First-principles data

According to r2SCAN, a Ga atom (bonded to 4 O; 3.33 Å from the defect) at an O vacancy (charge 0; the missing O was bonded to 3 In and 1 Zn; nearest metals Zn at 1.7 Å, In at 1.8 Å, In at 2.6 Å, In at 3.1 Å and In at 3.3 Å) in InGaZnO4 quenched into the amorphous state at 3 K ps⁻¹ (remark: not checked against measurements; a learned potential made the glass; with the core hole its sign may differ) has an initial-state Ga 1s core-level shift (CLS) from the mean Ga binding energy in the defect-free film of -0.06 eV and an initial-state chemical shift of the Ga 1s XPS binding energy from the same atom's defect-free value of -0.07 eV.
At the r2SCAN level, a Ga atom (bonded to 4 O; to 5 O without the defect; 2.69 Å from the defect) at an O vacancy (charge +2; the missing O was bonded to 3 Ga; nearest metals Ga at 2.5 Å, Ga at 2.7 Å, Ga at 3.3 Å, Zn at 3.3 Å and Zn at 3.4 Å) in a-In–Ga–Zn–O with cation ratio In:Ga:Zn = 1:2:1 (remark: not checked against measurements; a learned potential made the glass; includes a lasting rearrangement of the glass; without the cell's charged background, about 0.2 eV higher per unit of positive charge; with the core hole its sign may differ) shows an initial-state Ga 1s core-level shift (CLS) from the mean Ga binding energy in the defect-free film of -0.30 eV and an initial-state chemical shift of the Ga 1s XPS binding energy from the same atom's defect-free value of -0.01 eV.
According to r2SCAN, a Ga atom (bonded to 6 O; to 5 O without the defect; 3.80 Å from the defect) at an O vacancy (charge 0; the missing O was bonded to 3 Ga; nearest metals Ga at 1.7 Å, Ga at 1.9 Å, Ga at 3.1 Å, Ga at 3.2 Å and Ga at 3.7 Å) in glassy Ga2O3 (remark: not checked against measurements; a learned potential made the glass; includes a lasting rearrangement of the glass; with the core hole its sign may differ) has an initial-state Ga 1s core-level shift (CLS) from the mean Ga binding energy in the defect-free film of -0.36 eV and an initial-state chemical shift of the Ga 1s XPS binding energy from the same atom's defect-free value of -0.16 eV.
At the r2SCAN level, a Ga atom (bonded to 5 O; 3.89 Å from the defect) at interstitial H (charge -1; as H on metal; nearest metals Ga at 1.8 Å, In at 1.8 Å, Zn at 2.9 Å, In at 3.0 Å and In at 3.3 Å) in a-In–Ga–Zn–O with cation ratio In:Ga:Zn = 3:1:2 (remark: not checked against measurements; a learned potential made the glass; usually not the lowest form at this charge; without the cell's charged background, about 0.2 eV higher per unit of positive charge; with the core hole its sign may differ) shows an initial-state Ga 1s core-level shift (CLS) from the mean Ga binding energy in the defect-free film of 0.08 eV and an initial-state chemical shift of the Ga 1s XPS binding energy from the same atom's defect-free value of -0.04 eV.